Ag5(PO4)Se (No. 129) was studied in DFT-HSE06, where its theoretical E_g equals 1.35 eV.